nickel impurity at the Σ5 (310)[001] symmetric tilt boundary in fcc copper (replacing Cu, 2.47 solute atoms per nm²) was studied in r²SCAN (remark: the solute's site lies off the boundary plane), where its d_min(Ni-Cu) equals 2.42 Å, its Bader charge of the Ni solute equals -0.08 e and its expansion normal to the boundary relative to the clean boundary equals -0.01 Å.